{"compound": "Al(001)/GaAs(001) interface with As termination and S on the As site", "system": "1.56×10¹⁴ per cm²", "method": "r²SCAN", "remark": "an idealized interface; this method failed its lab check on Si and Ge", "n-type Schottky barrier Φ_Bn [eV]": 0.14, "hole barrier height [eV]": 0.82}